Computed values

Compound & Case & Theory & Remark & Isotropic hyperfine parameter a for ²⁷Al [MHz] & ²⁷Al anisotropic hyperfine constant b (A∥ = a + 2b) [MHz] \\
\hline
wurtzite aluminum nitride & Pd-on-Al substitution, charge -1, spin 1, about Cs symmetry, nucleus: Al with 4 N at 1.84 to 1.90 Å, 3.17 Å from the atom with the most spin, mean of 2 alike & PBEsol on HSE06 geometries & the isotropic part lacks core polarization & -4.40 & 0.34 \\